DFT results

Within vdW-DF-C09, Zn4SSeTe2 (space group Pmm2) is found to have a formation energy from the elements of -0.33 eV per atom.
Within r2SCAN, delafossite AgAlO2 (space group R-3m) is found to have a formation energy from the elements of -2.23 eV per atom.